Computed values

niobium monoboride (010) (Cmcm) on boron nitride (100) (F-43m) / r²SCAN+rVV10 (remark: this method failed a lab check: work of separation) / work of separation 4.41 J/m²
PtAl(100) (P2_13) on RuGe(100) (P2_13) / r²SCAN+rVV10 (remark: this method failed a lab check: work of separation) / work of separation 3.56 J/m²
F-43m CuBr(110) on R-3c LaAlO3(10-14) / r²SCAN+rVV10 / work of separation 0.993 J/m² / minimum atom–atom distance between film and substrate 1.86 Å / potential step due to the interface dipole 1.07 eV
gallium nitride (11-20) (P6_3mc) on calcium metaniobate (100) (Pbcn) / r²SCAN+rVV10 / work of separation 1.08 J/m² / minimum atom–atom distance between film and substrate 2.00 Å / potential step due to the interface dipole 3.30 eV
Fm-3m YN(100) on Fd-3m Y2Ti2O7(110), fit 2 / r²SCAN+rVV10 / work of separation 1.61 J/m² / minimum atom–atom distance between film and substrate 1.92 Å / potential step due to the interface dipole -0.503 eV
zinc oxide (11-20) (P6_3mc) on zinc sulfide (100) (F-43m) / r²SCAN+rVV10 / work of separation 1.41 J/m² / minimum atom–atom distance between film and substrate 1.92 Å / potential step due to the interface dipole 0.408 eV
nickel(001) on zinc oxide (11−20) (wurtzite structure) / r²SCAN+rVV10 (remark: this method failed a lab check: a work of adhesion's change between two substrates) / work of separation 2.05 J/m² / interfacial work of adhesion (bounded above by 2γ of the metal) 2.05 J/m² / equilibrium wetting angle θ_eq 107 °
cadmium tin phosphide (110) (I-42d) on uranium trioxide (110) (Pm-3m) / r²SCAN+rVV10 / work of separation 1.14 J/m² / minimum atom–atom distance between film and substrate 2.14 Å / potential step due to the interface dipole -0.0162 eV
Fm-3m Li2S(110) on F-43m GaAs(110) / r²SCAN+rVV10 / work of separation 1.12 J/m² / minimum atom–atom distance between film and substrate 2.46 Å / potential step due to the interface dipole -1.35 eV
potassium magnesium fluoride (110) (Pm-3m) on barium orthovanadate (01-12) (R-3m) / r²SCAN+rVV10 / work of separation 0.965 J/m² / minimum atom–atom distance between film and substrate 2.11 Å / potential step due to the interface dipole 0.514 eV
palladium monosilicide (011) (Pnma) on sodium bromide (100) (Fm-3m) / r²SCAN+rVV10 (remark: this method failed a lab check: work of separation) / work of separation 0.337 J/m²
magnesium fluoride (100) (P4_2/mnm) on tin(IV) fluoride (001) (I4/mmm) / r²SCAN+rVV10 / work of separation 0.629 J/m² / minimum atom–atom distance between film and substrate 1.91 Å / potential step due to the interface dipole -1.53 eV
barium oxide (100) (Fm-3m) on Bi2MoO6(100) (Pca2_1) / r²SCAN+rVV10 / work of separation 1.19 J/m² / minimum atom–atom distance between film and substrate 2.11 Å / potential step due to the interface dipole -2.67 eV
diyttrium carbide (0001) (R-3m) on beryllium(0001) (P6_3/mmc) / r²SCAN+rVV10 / work of separation 3.17 J/m² / minimum atom–atom distance between film and substrate 2.73 Å / work function of Y2C minus that of Be -1.48 eV
ruthenium dioxide (110) (P4_2/mnm) on protactinium(101) (I4/mmm) / r²SCAN+rVV10 / work of separation 6.57 J/m² / minimum atom–atom distance between film and substrate 2.17 Å / work function of RuO2 minus that of Pa 1.92 eV
Pnma SrHfO3(001) on F-43m CdTe(110) / r²SCAN+rVV10 / work of separation 0.670 J/m² / minimum atom–atom distance between film and substrate 2.19 Å / potential step due to the interface dipole -0.316 eV
sodium fluoride (100) (Fm-3m) on barium sulfide (100) (Fm-3m), lattice match 2 / r²SCAN+rVV10 / work of separation 0.361 J/m² / minimum atom–atom distance between film and substrate 2.80 Å / potential step due to the interface dipole -0.492 eV
tungsten(110) on tantalum carbide (001) (rock salt structure) / r²SCAN+rVV10 / work of separation 3.99 J/m² / interfacial work of adhesion (bounded above by 2γ of the metal) 3.99 J/m² / equilibrium wetting angle θ_eq 88.9 ° / vertical distance across the interface 1.51 Å
Al(001) on LiF(110) (rock salt structure) / r²SCAN+rVV10 (remark: this method failed a lab check: a work of adhesion's change between two substrates) / work of separation 0.410 J/m² / interfacial work of adhesion (bounded above by 2γ of the metal) 0.411 J/m² / equilibrium wetting angle θ_eq 131 °
cobalt disilicide (110) (Fm-3m) on tantalum(110) (Im-3m), lattice match 2 / r²SCAN+rVV10 / work of separation 4.69 J/m² / minimum atom–atom distance between film and substrate 2.39 Å / work function of CoSi2 minus that of Ta 0.0297 eV
barium hexafluorosilicate (10-10) (R-3m) on lead selenide (100) (Fm-3m) / r²SCAN+rVV10 / work of separation 0.242 J/m² / minimum atom–atom distance between film and substrate 2.99 Å / potential step due to the interface dipole 0.0579 eV
Pm-3m Fe4N(110) on I-42d CuGaS2(110) / r²SCAN+rVV10 (remark: this method failed a lab check: work of separation) / work of separation 2.26 J/m²
pentatungsten trisilicide (100) (I4/mcm) on pentamolybdenum trisilicide (100) (I4/mcm), lattice match 3 / r²SCAN+rVV10 / work of separation 5.72 J/m² / minimum atom–atom distance between film and substrate 2.51 Å / work function of W5Si3 minus that of Mo5Si3 0.262 eV
tungsten mononitride (10-10) (P-6m2) on hafnium diboride (10-11) (P6/mmm) / r²SCAN+rVV10 / work of separation 2.71 J/m² / minimum atom–atom distance between film and substrate 1.59 Å / work function of WN minus that of HfB2 0.825 eV
strontium fluoride (111) (Fm-3m) on bismuth phosphate (0001) (P3_121) / r²SCAN+rVV10 / work of separation 0.606 J/m² / minimum atom–atom distance between film and substrate 2.36 Å / potential step due to the interface dipole -0.473 eV
carbon(0001) (P6_3/mmc) on antimony(0001) (R-3m) / r²SCAN+rVV10 / work of separation 0.291 J/m² / minimum atom–atom distance between film and substrate 3.78 Å / work function of C minus that of Sb 0.186 eV
zinc hexafluorostannate (01-12) (R-3) on gallium nitride (11-20) (P6_3mc) / r²SCAN+rVV10 / work of separation 1.66 J/m² / minimum atom–atom distance between film and substrate 1.87 Å / potential step due to the interface dipole 2.77 eV
scandium trialuminide (111) (Pm-3m) on magnesium oxide (100) (Fm-3m), lattice match 2 / r²SCAN+rVV10 (remark: this method failed a lab check: work of separation) / work of separation 0.713 J/m²
cobalt disilicide (111) (Fm-3m) on dicalcium silicide (100) (Pnma) / r²SCAN+rVV10 (remark: this method failed a lab check: work of separation) / work of separation 1.56 J/m²
strontium metaantimonate (11-20) (P-31m) on SrGeTeO6(11-20) (P312) / r²SCAN+rVV10 / work of separation 2.89 J/m² / minimum atom–atom distance between film and substrate 1.88 Å / potential step due to the interface dipole 0.118 eV
vanadium pentoxide (001) (P2_1/m) on chromium sulfide bromide (001) (Pmmn) / r²SCAN+rVV10 / work of separation 0.160 J/m² / minimum atom–atom distance between film and substrate 3.06 Å / potential step due to the interface dipole 0.898 eV
LaCuO3(10-14) (R-3c) on scandium monosulfide (100) (Fm-3m) / r²SCAN+rVV10 / work of separation 4.86 J/m² / minimum atom–atom distance between film and substrate 1.85 Å / work function of LaCuO3 minus that of ScS 3.33 eV